Computed values

DD-PBE0 on HSE06 geometries gives interstitial Mn in zinc-blende SiGe [F-43m] (an ordered alloy, charge +1, spin 2, about C3v symmetry, nucleus: Ge with 4 Si at 2.39 to 2.40 Å, 4.9 Å from the atom with the most spin, mean of 3 alike) a spin density integrated over the atom's Voronoi cell of 0.018 electrons.
hybrid DFT (HSE06) predicts that silicon-site magnesium paired with silicon-site aluminum in beta-Si3N4 [P63/m] (charge 0, spin 1/2, about C1 symmetry, nucleus: Si with 4 N at 1.72 to 1.74 Å, 1.73 Å from the atom with the most spin, mean of 2 alike) has a spin density integrated over the atom's Voronoi cell of -0.002 electrons, a s-orbital spin population in the atom's PAW sphere of -0.003 electrons, a p-orbital spin population in the atom's PAW sphere of -0.008 electrons and a d-orbital spin population in the atom's PAW sphere of 0.005 electrons.
r2SCAN on HSE06 geometries predicts that the fluorine interstitial paired with silicon-site aluminum in 4H-SiC [P63mc] (4H polytype, charge -1, spin 1/2, on the hexagonal site of Si, about C1 symmetry, nucleus: C with 3 Si at 1.83 to 1.90 Å, with the most spin) (remark: this charge is never the stable one) has a spin density integrated over the atom's Voronoi cell of 0.606 electrons.
DD-PBE0 on HSE06 geometries gives indium at a substitutional site paired with gold at a substitutional site in Si (charge 0, spin 1, about C3v symmetry, nucleus: Si with 3 Si at 2.33 to 2.35 Å and 1 In at 2.54 Å, 4.26 Å from the atom with the most spin, mean of 3 alike) (remark: the ground state is unsure) a spin density integrated over the atom's Voronoi cell of 0.043 electrons.
hybrid DFT (HSE06) predicts that Sb on Y's site in cubic Y2O3 [Ia-3] (charge +1, spin 1/2, on the Y site with 6 O at a mean 2.28 Å, about C3 symmetry, nucleus: Y with 6 O at 2.23 to 2.40 Å, 3.52 Å from the atom with the most spin, mean of 3 alike) (remark: this charge is never the stable one) has a spin density integrated over the atom's Voronoi cell of 0.006 electrons, a d-orbital spin population in the atom's PAW sphere of 0.004 electrons and a f-projected spin magnetization within the atom's PAW sphere of 0.001 electrons.
PBEsol on HSE06 geometries gives the hydrogen interstitial paired with zirconium-site lanthanum in m-ZrO2 (charge -1, spin 1/2, about C1 symmetry, nucleus: La with 7 O at 2.26 to 2.46 Å, part of the defect, 3.61 Å from the atom with the most spin) (remark: this charge is never the stable one) a spin density integrated over the atom's Voronoi cell of 0.008 electrons.
r2SCAN on HSE06 geometries predicts that O on C's site next to Sn on C's site in C [Fd-3m] (charge +1, spin 1/2, about Cs symmetry, nucleus: C with 4 C at 1.53 to 1.54 Å, 3.7 Å from the atom with the most spin, mean of 2 alike) has a spin density integrated over the atom's Voronoi cell of 0.011 electrons.
hybrid DFT (HSE06) gives gallium-site manganese paired with gallium-site magnesium in GaN (charge 0, spin 3/2, about Cs symmetry, nucleus: Mn with 4 N at 1.81 to 1.94 Å, part of the defect and with the most spin) a spin density integrated over the atom's Voronoi cell of 3.081 electrons, a s-orbital spin population in the atom's PAW sphere of 0.021 electrons, a p-orbital spin population in the atom's PAW sphere of 0.023 electrons and a d-orbital spin population in the atom's PAW sphere of 2.984 electrons.
PBEsol on HSE06 geometries predicts that the hydrogen interstitial paired with phosphorus-site nitrogen in InP (charge 0, spin 1/2, about C3v symmetry, nucleus: P with 4 In at 2.55 to 2.56 Å, 6.34 Å from the atom with the most spin, mean of 3 alike) has a spin density integrated over the atom's Voronoi cell of 0.018 electrons.
r2SCAN on HSE06 geometries gives tin-site indium in rutile SnO2 (charge 0, spin 1/2, about Cs symmetry, nucleus: Sn with 6 O at 2.04 to 2.07 Å, 4.74 Å from the atom with the most spin) a spin density integrated over the atom's Voronoi cell of -0.001 electrons.
DD-PBE0 on HSE06 geometries predicts that hafnium-site tungsten paired with hafnium-site strontium in m-HfO2 (charge -2, spin 1, about C1 symmetry, nucleus: Hf with 7 O at 2.04 to 2.24 Å, 3.53 Å from the atom with the most spin) has a spin density integrated over the atom's Voronoi cell of 0.003 electrons.
hybrid DFT (HSE06) gives In on Ge's site next to N on Ge's site in diamond-cubic Ge [Fd-3m] (at the measured lattice, charge -1, spin 1/2, about C3v symmetry, nucleus: Ge with 4 Ge at 2.45 to 2.48 Å, 4.21 Å from the atom with the most spin, mean of 6 alike) (remark: the cell is far too small for this state; sensitive to the k-mesh) a spin density integrated over the atom's Voronoi cell of 0.018 electrons, a s-orbital spin population in the atom's PAW sphere of 0.006 electrons and a p-orbital spin population in the atom's PAW sphere of 0.004 electrons.
DD-PBE0 on HSE06 geometries predicts that a missing oxygen atom paired with oxygen-site fluorine in hexagonal La2O3 (charge -1, spin 1, on the O site with 6 La at a mean 2.73 Å and the O site with 4 La at a mean 2.39 Å, about Cs symmetry, nucleus: La with 6 O at 2.41 to 3.04 Å, with the most spin) has a spin density integrated over the atom's Voronoi cell of 0.464 electrons.
r2SCAN on HSE06 geometries gives oxygen-site nitrogen paired with oxygen-site fluorine in HfZrO4 [Pc] (polar orthorhombic phase, Hf and Zr in alternate (001) planes, charge -1, spin 1/2, on the O site with 1 Hf and 2 Zr at a mean 2.11 Å and the O site with 2 Hf and 2 Zr at a mean 2.19 Å, about C1 symmetry, nucleus: Zr with 7 O at 2.08 to 2.21 Å, 3.31 Å from the atom with the most spin) a spin density integrated over the atom's Voronoi cell of 0.117 electrons.
DD-PBE0 on HSE06 geometries predicts that gallium-site titanium paired with gallium-site aluminum in beta-Ga2O3 [C2/m] (charge 0, spin 1/2, on the Ga site with 6 O at a mean 2.00 Å and the Ga site with 6 O at a mean 2.00 Å, about C1 symmetry, nucleus: Ti with 6 O at 1.96 to 2.15 Å, part of the defect and with the most spin) has a spin density integrated over the atom's Voronoi cell of 0.905 electrons.
DD-PBE0 on HSE06 geometries predicts that hafnium-site manganese in zircon-type HfSiO4 (charge 0, spin 3/2, about C2v symmetry, nucleus: Si with 4 O at 1.63 to 1.64 Å, 3.68 Å from the atom with the most spin, mean of 2 alike) has a spin density integrated over the atom's Voronoi cell of 0.003 electrons.
PBEsol on HSE06 geometries gives aluminum-site lanthanum paired with aluminum-site lanthanum in alpha-Al2O3 (charge -1, spin 1/2, about C1 symmetry, nucleus: La with 10 O at 2.18 to 3.04 Å, part of the defect and with the most spin) a spin density integrated over the atom's Voronoi cell of 0.235 electrons.
DD-PBE0 on HSE06 geometries gives a missing nitrogen atom paired with aluminum-site gallium in AlN (charge 0, spin 1/2, about C1 symmetry, nucleus: Ga with 3 N at 1.97 to 2.00 Å, part of the defect and with the most spin) a spin density integrated over the atom's Voronoi cell of 0.263 electrons.
PBEsol on HSE06 geometries gives gallium-site mercury in GaP (charge 0, spin 1/2, about Cs symmetry, nucleus: P with 3 Ga at 2.33 to 2.34 Å and 1 Hg at 2.54 Å, with the most spin) (remark: probably depends on the cell's size; sensitive to the k-mesh) a spin density integrated over the atom's Voronoi cell of 0.115 electrons.
DD-PBE0 on HSE06 geometries gives arsenic-site silicon paired with a gallium-on-arsenic antisite defect in GaAs (charge 0, spin 1/2, about C1 symmetry, nucleus: Ga with 1 Ga at 2.39 Å and 3 As at 2.43 to 2.49 Å, 2.39 Å from the atom with the most spin) (remark: sensitive to the k-mesh) a spin density integrated over the atom's Voronoi cell of 0.001 electrons.
DD-PBE0 on HSE06 geometries gives the copper interstitial paired with silicon-site hafnium in quartz (SiO2) [P3221] (charge +2, spin 1/2, about C1 symmetry, nucleus: Si with 4 O at 1.57 to 1.68 Å, 2.77 Å from the atom with the most spin) a spin density integrated over the atom's Voronoi cell of 0.000 electrons.
PBEsol on HSE06 geometries predicts that oxygen-site nitrogen paired with oxygen-site fluorine in ZrSiO4 [I41/amd] (charge +1, spin 1/2, about Cs symmetry, nucleus: F with 1 Si at 1.66 Å and 2 Zr at 2.34 to 2.61 Å, part of the defect, 2.61 Å from the atom with the most spin) has a spin density integrated over the atom's Voronoi cell of -0.001 electrons.